First-principles data

DFT-r2SCAN run on AuZn5 [No. 65] finished: a-axis lattice constant = 3.864 angstrom, unit-cell edge length b = 11.83 angstrom, cell length c = 3.841 angstrom, ρ = 9.906 g/cm^3, mean nearest-neighbor separation = 2.694 angstrom, closest interatomic contact involving gold = 2.724 angstrom
DFT-r2SCAN run on La4Ni6Au2SiGe7 [No. 121] finished: ρ = 8.575 g/cm^3, mean nearest-neighbor separation = 2.582 angstrom, a-axis lattice constant = 5.996 angstrom, cell length c = 19.80 angstrom, ⟨d_NN⟩ (Au site, 4-fold coordination) = 2.556 angstrom
DFT-HSE06 run on MgCu4Sn-type MgYNi4 finished: computed bandgap energy = 0.00 eV
DFT-PBEsol run on CrIr7 [No. 225], (111)-plane biaxial strain: +3% finished: atomic volume = 14.5 Å^3/atom
DFT-r2SCAN run on Zr6PdSe2 [No. 189], at p = 10 GPa finished: density of states within about 0.2 eV of the Fermi energy = 0.487 states/eV per atom
MACE-MPA-0 (machine-learned potential) run on Ta2NbMo3 [No. 139], (001)-plane biaxial strain: -0.75% finished: atomic volume = 16.8 Å^3/atom
SG4 run on AgSbS [No. 62] finished: E_f = -0.02 eV/atom
MACE-MPA-0 (machine-learned potential) run on V10Cr [No. 12] finished: isotropic shear modulus μ (Hill approximation) = 35.12 GPa, Young's modulus E in the Hill approximation = 99.53 GPa, Poisson's ratio (Voigt–Reuss–Hill average) = 0.417, polycrystalline P-wave velocity = 6.168 km s⁻¹, aggregate shear-wave velocity V_S = 2.326 km s⁻¹, θ_D from the mean sound velocity = 333.7 K